DFT results

According to rev-vdW-DF2, HF on the Si-terminated (110) surface of Mo5Si3 (remark: this method missed its lab check on binding energies) has a harmonic Gibbs free energy of adsorption at 10 Pa and 200 °C of 0.71 eV, a harmonic Gibbs free energy of adsorption at 10 Pa and 300 °C of 0.89 eV and a harmonic Gibbs free energy of adsorption at 10 Pa and 400 °C of 1.07 eV.
At the optB88-vdW//rev-vdW-DF2 level, tmeda adsorbed on Ni-terminated δ-Ni2Si(100) (axes b < a < c) (tmeda: tetramethylethylenediamine) (remark: the same calculation in rev-vdW-DF2 missed its lab check on binding energies) shows a harmonic Gibbs free energy of adsorption at 10 Pa and 200 °C of -0.97 eV, a harmonic Gibbs free energy of adsorption at 10 Pa and 300 °C of -0.66 eV and a harmonic Gibbs free energy of adsorption at 10 Pa and 400 °C of -0.36 eV.
At the rev-vdW-DF2 level, adsorbed CH3C(NH)NH2 on Co(0001) (remark: this method missed its lab check on binding energies) shows a harmonic Gibbs free energy of adsorption at 10 Pa and 200 °C of -0.09 eV, a harmonic Gibbs free energy of adsorption at 10 Pa and 300 °C of 0.21 eV and a harmonic Gibbs free energy of adsorption at 10 Pa and 400 °C of 0.50 eV.
At the RPBE//rev-vdW-DF2 level, AlBr2Cl adsorbed on Al-terminated γ-TiAl(110) (remark: the same calculation in rev-vdW-DF2 missed its lab check on binding energies) shows a harmonic Gibbs free energy of adsorption at 10 Pa and 200 °C of 0.09 eV, a harmonic Gibbs free energy of adsorption at 10 Pa and 300 °C of 0.35 eV and a harmonic Gibbs free energy of adsorption at 10 Pa and 400 °C of 0.61 eV.